First-principles data

- MgBe2Te3(110) surface (Cmc2_1): r²SCAN surface energy 0.33 J m-2
- BeSiAsP (Cc), (110) surface: r2SCAN+rVV10 surface energy 1.32 J m-2
- CuInSiTe4(102) surface (I-4): r2SCAN+rVV10 surface energy 0.53 J m-2
- polar orthorhombic ZrO2(111) surface: r²SCAN surface energy 1.35 J m-2 [lab value: ZrO2 (monoclinic, P21/c): mean surface energy = 3.4 J/m² (surface enthalpy, anhydrous surface, averaged over facets, calorimetry on nanoparticles)]
- orthorhombic Fe3B(110) surface: r²SCAN surface energy 2.65 J m-2
- Ag2S (Cmcm), (021) surface: r2SCAN+rVV10 (remark: perhaps lowered by a distortion) surface energy 0.52 J m-2
- BaAg4Te3(113) surface (Cmcm): r2SCAN+rVV10 surface energy 0.47 J m-2
- B2 SrS(211) surface: r²SCAN surface energy 0.54 J m-2
- Mg2HgTe3(13-3) surface (Cc): r2SCAN+rVV10 surface energy 0.40 J m-2
- Ta5Al3B(11-20) surface (P6_3/mcm): r²SCAN surface energy 2.62 J m-2
- hafnon (HfSiO4), (110) facet: r2SCAN+rVV10 surface energy 1.74 J m-2
- Mg2TeSe (R3m), (11-20) surface: r²SCAN surface energy 0.40 J m-2
- EuDyCuS3(101) surface (Pnma): r2SCAN+rVV10 surface energy 0.78 J m-2
- Al9Si2O16(BO3) (Cm), (10-1) facet: r²SCAN (remark: may be polar) surface energy 1.60 J m-2
- Ca2CdSe3(33-1) surface (Cc): r2SCAN+rVV10 surface energy 0.54 J m-2
- Ta2PtBe2(111) surface (P4/mbm): r²SCAN surface energy 2.94 J m-2
- W(110) surface (Pm-3n): r²SCAN surface energy 3.79 J m-2 [lab value: W (bcc, Im-3m): mean surface energy = 2.8 J/m²]
- Y3CSb(110) surface (P4/mbm): r2SCAN+rVV10 surface energy 1.03 J m-2
- Hf5Sn3 (P63/mcm), (10-11) surface: r2SCAN+rVV10 surface energy 1.96 J m-2
- V5Ge3 (P63/mcm), (10-10) surface: r²SCAN surface energy 2.00 J m-2
- Mg5Cd6(151) surface (Cmmm): r²SCAN surface energy 0.65 J m-2
- Y5N4(0001) surface (P-3m1): DFT-LDA surface energy 1.15 J m-2
- Ca2VN3(001) surface (C2/c): r²SCAN surface energy 1.20 J m-2
- ZnIn2GeN4(101) surface (I-42m): r²SCAN surface energy 1.94 J m-2
- ThSc4(111) surface (Cmmm): r²SCAN surface energy 1.27 J m-2
- Sr2BiVO6(010) surface (Cmc2_1): r²SCAN surface energy 0.58 J m-2
- Li2SrAg2(111) surface (P4/mmm): GGA-PBEsol surface energy 0.58 J m-2
- AgInSnSe4(100) surface (I-4): r2SCAN+rVV10 surface energy 0.51 J m-2
- YGa3(211) surface (Pm-3m): r²SCAN surface energy 0.69 J m-2
- FeAlTeO6(0001) surface (P-31c): r2SCAN+U surface energy 1.15 J m-2
- Li6TaNbTe8(001) surface (P-4m2): r²SCAN surface energy 0.19 J m-2
- LiTiGa6(113) surface (P4/mmm): r²SCAN surface energy 0.74 J m-2